Simulation summary

At the LAK on r²SCAN geometries level, an In atom (bonded to 6 O; 2.90 Å from the defect) at interstitial H (charge -1; as H on metal; nearest metals Ga at 1.7 Å, Zn at 1.8 Å, Ga at 2.5 Å, In at 2.9 Å and In at 3.2 Å) in amorphous InGaZnO4 (cooled at 3 K/ps) (remark: such values missed their lab check, which had only other elements; a learned potential made the glass; usually not the lowest form at this charge) shows a ¹¹⁵In C_Q of -312 MHz.